Simulation summary

With B1WC, we obtain for trigonal ordered In0.25Al0.75P (space group #156) an average volume per atom of 21.4 Å3/atom.

With GGA-PBEsol, we obtain for cubic WMoNiAl (space group #216) (in the TaMoNiAl lattice) a lowest ω_opt(Γ) (< 0 if imaginary) of 146.6 cm⁻¹.

Calculations on cubic Mg4Co3PtSb4 (space group #215) with PET-OMat-S (machine-learned potential) yield an E_form of -0.31 eV/atom.

Calculations on La4Sc (space group R-3m) (at 2 GPa) with r²SCAN (remark: without LO-TO splitting) yield a highest-frequency Γ mode without LO–TO splitting of 153 cm⁻¹.